| Formula | Symmetry | Functional | Result |
|---|---|---|---|
| orthorhombic CuCoIrS4 | Imma | r2SCAN | volume 16.1 Å³/atom |
| AgAsS | Pnma | r2SCAN | electrons per atom (filled shells, Ag 4d) 9.8; band centre from the valence band top (filled shells, Ag 4d) -4.19 eV; electrons per atom (filled shells, As 4s) 1.7; band centre from the valence band top (filled shells, As 4s) -11.71 eV; electrons per atom (filled shells, As 4p) 3.1; electrons per atom (filled shells, S 3p) 4.7 |